Calculated properties

r2SCAN on r2SCAN+rVV10 geometries predicts that a surface Ti atom (bonded to 5 O, and to F of the adsorbate; 1.6 Å below the adsorbate-free surface's top heavy atom; one of 2 alike) beside intact adsorbed ClF3 on hydroxyl-covered anatase TiO2(001) with a terminal OH density of 4.7 × 10¹⁴ cm⁻² (coverage = 0.78/nm2) (remark: the real surface's full reconstruction is left out; partly dissociated, with a bond stretched by over 18%) has a Bader charge of Ti (ground state) of 2.34 e and a Bader charge of Ti (with the core hole, counting its charge) of 2.14 e.
DFT-r2SCAN predicts that Ti diffusing by the vacancy mechanism in trigonal diniobium nitride (Nb2N) (space group P-31m) (Nb-site substitutional–vacancy pair, vacancy also on the Nb site) has a Bader charge of Ti (in the lowest state) of 1.29 e, a magnetic moment of Ti (in the lowest state) of 0 μB, a relaxation volume (in the lowest state) of -5.9 Å³ and a shortest Ti-N distance (in the lowest state) of 2.11 Å.
r2SCAN on r2SCAN+rVV10 geometries predicts that a Ti atom (in Cl3Ti; bonded to 3 Cl, and to 2 N of the surface) of the adsorbed product of the step TiCl4 → TiCl3* + Cl* on bare AlN (10-10) substrate (coverage = 1.08/nm2) (remark: the product may have lower forms) has a Bader charge of Ti (ground state) of 1.97 e.